| Compound | Symmetry | Functional | Result |
|---|---|---|---|
| AlPtYb | Pnma | r²SCAN | unscreened free-carrier plasma energy ħω_p 3.15 eV; lowest of the three principal unscreened plasma energies 2.02 eV; ħω of the lowest plasmon 15.42 eV; plasmonic figure of merit −ε′/ε″ at 633 nm 0.45; opaque-surface solar absorptance α_sol 38 %; fraction of daylight transmitted by a 10-nm-thick film 33 % |
| Al2YLa2 | P4/mbm | r²SCAN | unscreened free-carrier plasma energy ħω_p 2.55 eV; ħω of the lowest plasmon 11.88 eV; plasmonic figure of merit −ε′/ε″ at 633 nm 0.02; opaque-surface solar absorptance α_sol 42 %; fraction of daylight transmitted by a 10-nm-thick film 31 %; hyperbolic spectral bandwidth Δ(ħω) 0.00 eV |
| Ni3Cu | Imm2 | r²SCAN | unscreened free-carrier plasma energy ħω_p 6.08 eV; lowest of the three principal unscreened plasma energies 5.61 eV; plasmonic figure of merit −ε′/ε″ at 633 nm 0.72; opaque-surface solar absorptance α_sol 28 %; fraction of daylight transmitted by a 10-nm-thick film 24 %; hyperbolic spectral bandwidth Δ(ħω) 0.00 eV |
| Mg2B | R3m | r²SCAN | unscreened free-carrier plasma energy ħω_p 6.02 eV; lowest of the three principal unscreened plasma energies 5.18 eV; ħω of the lowest plasmon 5.16 eV; plasmonic figure of merit −ε′/ε″ at 633 nm 1.2; opaque-surface solar absorptance α_sol 17 %; fraction of daylight transmitted by a 10-nm-thick film 23 % |
| ZnAg5 | Cm | r²SCAN | unscreened free-carrier plasma energy ħω_p 7.89 eV; lowest of the three principal unscreened plasma energies 7.69 eV; plasmonic figure of merit −ε′/ε″ at 633 nm 3.2; opaque-surface solar absorptance α_sol 12 %; fraction of daylight transmitted by a 10-nm-thick film 40 %; hyperbolic spectral bandwidth Δ(ħω) 0.00 eV |
| Au8Pt4Ca | I4/mmm | r²SCAN | unscreened free-carrier plasma energy ħω_p 4.80 eV; lowest of the three principal unscreened plasma energies 4.63 eV; plasmonic figure of merit −ε′/ε″ at 633 nm 0.28; opaque-surface solar absorptance α_sol 37 %; fraction of daylight transmitted by a 10-nm-thick film 29 %; hyperbolic spectral bandwidth Δ(ħω) 0.00 eV |
| PtNpPH | P3m1 | r²SCAN | unscreened free-carrier plasma energy ħω_p 4.12 eV; lowest of the three principal unscreened plasma energies 2.92 eV; ħω of the lowest plasmon 16.63 eV; opaque-surface solar absorptance α_sol 53 %; fraction of daylight transmitted by a 10-nm-thick film 40 %; hyperbolic spectral bandwidth Δ(ħω) 0.00 eV |
| Al4GaAg2 | R-3m | r²SCAN | unscreened free-carrier plasma energy ħω_p 8.11 eV; lowest of the three principal unscreened plasma energies 7.00 eV; ħω of the lowest plasmon 13.16 eV; plasmonic figure of merit −ε′/ε″ at 633 nm 1.1; opaque-surface solar absorptance α_sol 18 %; fraction of daylight transmitted by a 10-nm-thick film 12 % |
| SnPtLaH2 | P6_3/mmc | r²SCAN | unscreened free-carrier plasma energy ħω_p 4.22 eV; lowest of the three principal unscreened plasma energies 3.45 eV; ħω of the lowest plasmon 13.74 eV; opaque-surface solar absorptance α_sol 51 %; fraction of daylight transmitted by a 10-nm-thick film 36 %; hyperbolic spectral bandwidth Δ(ħω) 0.00 eV |
| Al2InAg2 | P4/mbm | r²SCAN | unscreened free-carrier plasma energy ħω_p 6.60 eV; ħω of the lowest plasmon 12.42 eV; plasmonic figure of merit −ε′/ε″ at 633 nm 0.87; opaque-surface solar absorptance α_sol 22 %; fraction of daylight transmitted by a 10-nm-thick film 13 %; hyperbolic spectral bandwidth Δ(ħω) 0.00 eV |
| Zn4PdY | F-43m | r²SCAN | unscreened free-carrier plasma energy ħω_p 3.73 eV; ħω of the lowest plasmon 12.61 eV; plasmonic figure of merit −ε′/ε″ at 633 nm 0.14; opaque-surface solar absorptance α_sol 42 %; fraction of daylight transmitted by a 10-nm-thick film 17 %; ⟨ε2^inter⟩ (800–2500 nm) 24 |
| ZnMo4Nb5 | P4/mmm | r²SCAN | unscreened free-carrier plasma energy ħω_p 5.07 eV; lowest of the three principal unscreened plasma energies 3.49 eV; ħω of the lowest plasmon 11.17 eV; plasmonic figure of merit −ε′/ε″ at 633 nm 0.16; opaque-surface solar absorptance α_sol 35 %; fraction of daylight transmitted by a 10-nm-thick film 16 % |
| MoTa | Cmmm | r²SCAN | unscreened free-carrier plasma energy ħω_p 7.89 eV; lowest of the three principal unscreened plasma energies 7.59 eV; ħω of the lowest plasmon 10.75 eV; plasmonic figure of merit −ε′/ε″ at 633 nm 0.11; opaque-surface solar absorptance α_sol 33 %; fraction of daylight transmitted by a 10-nm-thick film 16 % |
| IrNi5Sc6 | Cmmm | r²SCAN | unscreened free-carrier plasma energy ħω_p 5.42 eV; lowest of the three principal unscreened plasma energies 5.31 eV; ħω of the lowest plasmon 13.38 eV; plasmonic figure of merit −ε′/ε″ at 633 nm 0.22; opaque-surface solar absorptance α_sol 41 %; fraction of daylight transmitted by a 10-nm-thick film 50 % |
| SmNi2Si2 | I4/mmm | r²SCAN | unscreened free-carrier plasma energy ħω_p 5.02 eV; lowest of the three principal unscreened plasma energies 4.57 eV; ħω of the lowest plasmon 16.61 eV; plasmonic figure of merit −ε′/ε″ at 633 nm 0.10; opaque-surface solar absorptance α_sol 44 %; fraction of daylight transmitted by a 10-nm-thick film 45 % |
| PtMgGe | Pnma | r²SCAN | unscreened free-carrier plasma energy ħω_p 5.13 eV; lowest of the three principal unscreened plasma energies 4.54 eV; ħω of the lowest plasmon 17.43 eV; plasmonic figure of merit −ε′/ε″ at 633 nm 0.47; opaque-surface solar absorptance α_sol 37 %; fraction of daylight transmitted by a 10-nm-thick film 32 % |
| NiTbB4 | I4/mmm | r²SCAN | unscreened free-carrier plasma energy ħω_p 2.80 eV; ħω of the lowest plasmon 19.54 eV; opaque-surface solar absorptance α_sol 49 %; fraction of daylight transmitted by a 10-nm-thick film 31 %; hyperbolic spectral bandwidth Δ(ħω) 0.00 eV; ⟨ε2^inter⟩ (800–2500 nm) 29 |
| Ir2TiHfLa | I-4m2 | r²SCAN | unscreened free-carrier plasma energy ħω_p 3.42 eV; lowest of the three principal unscreened plasma energies 2.92 eV; ħω of the lowest plasmon 12.64 eV; plasmonic figure of merit −ε′/ε″ at 633 nm 0.12; opaque-surface solar absorptance α_sol 46 %; fraction of daylight transmitted by a 10-nm-thick film 28 % |
| PtPd3Y2Ge4 | P-4m2 | r²SCAN | unscreened free-carrier plasma energy ħω_p 4.91 eV; lowest of the three principal unscreened plasma energies 4.06 eV; ħω of the lowest plasmon 15.30 eV; plasmonic figure of merit −ε′/ε″ at 633 nm 0.64; opaque-surface solar absorptance α_sol 39 %; fraction of daylight transmitted by a 10-nm-thick film 41 % |
| Al2Mg15Ba2 | R-3m | r²SCAN | unscreened free-carrier plasma energy ħω_p 3.01 eV; lowest of the three principal unscreened plasma energies 2.78 eV; ħω of the lowest plasmon 10.33 eV; plasmonic figure of merit −ε′/ε″ at 633 nm 1.1; opaque-surface solar absorptance α_sol 24 %; fraction of daylight transmitted by a 10-nm-thick film 19 % |
| Ca2Pd4Bi3 | Cmce | r²SCAN | unscreened free-carrier plasma energy ħω_p 3.24 eV; lowest of the three principal unscreened plasma energies 3.18 eV; ħω of the lowest plasmon 11.63 eV; plasmonic figure of merit −ε′/ε″ at 633 nm 0.29; opaque-surface solar absorptance α_sol 42 %; fraction of daylight transmitted by a 10-nm-thick film 34 % |
| AlPdNiHf | P6_3mc | r²SCAN | unscreened free-carrier plasma energy ħω_p 4.52 eV; lowest of the three principal unscreened plasma energies 3.55 eV; ħω of the lowest plasmon 14.28 eV; opaque-surface solar absorptance α_sol 48 %; fraction of daylight transmitted by a 10-nm-thick film 36 %; hyperbolic spectral bandwidth Δ(ħω) 0.00 eV |
| Pt2IrNb3 | P4/mmm | r²SCAN | unscreened free-carrier plasma energy ħω_p 6.25 eV; lowest of the three principal unscreened plasma energies 4.69 eV; ħω of the lowest plasmon 13.52 eV; plasmonic figure of merit −ε′/ε″ at 633 nm 0.09; opaque-surface solar absorptance α_sol 36 %; fraction of daylight transmitted by a 10-nm-thick film 15 % |
| ZnPtSi | Pnma | r²SCAN | unscreened free-carrier plasma energy ħω_p 4.70 eV; lowest of the three principal unscreened plasma energies 4.25 eV; ħω of the lowest plasmon 18.70 eV; plasmonic figure of merit −ε′/ε″ at 633 nm 0.27; opaque-surface solar absorptance α_sol 40 %; fraction of daylight transmitted by a 10-nm-thick film 30 % |